Formula & Space group & Case & Method & Remark & Result \\
\hline
alpha-alumina & R-3c & (N$_\text{O}$ + Si$_\text{Al}$) complex, charge +1, spin 1/2, about C1 symmetry, nucleus: Si with 5 O at 1.77 to 1.91 Å and 1 N at 1.80 Å, part of the defect, 1.8 Å from the atom with the most spin & PBEsol on HSE06 geometries & the isotropic part lacks core polarization & ²⁹Si isotropic hyperfine coupling constant 30.6 MHz; A$_{dip}$(²⁹Si) (A∥ = A$_{iso}$ + 2A_dip) -0.32 MHz \\
OH-terminated α-cristobalite SiO$_2$(101) bearing 4.9 single Si–OH groups per square nanometer & - & N atom (in C7H11NZr; bonded to 2 C and Zr; accepting an H bond from O) of the adsorbed product of the step O-Zr(C5H5)(NMe2)2* + H → O-Zr(C5H5)(NMe2)* + HNMe2 (earlier: ZrCp(NMe2)3 binds at O-H and loses NMe2 as HNMe2), surface coverage 0.61 nm⁻² & HSE06 ΔSCF on r²SCAN+rVV10 geometries & not checked against measurements; the product may have lower forms & ΔBE N 1s vs. isolated ZrCp(NMe2)3 molecule (N bonded to 2 C and Zr, 3-atom average) 0.13 eV \\